DFT results

- atomic I adsorbed on Si-terminated CoSi2(111) precovered with 1.3 iPr-amd per nm², 1.49 nm² cell, iPr-amd: N,N'-diisopropylacetamidinate: rev-vdW-DF2 (remark: this method missed its lab check on clean surfaces) adsorption energy ΔE_ads (exothermic negative) -2.57 eV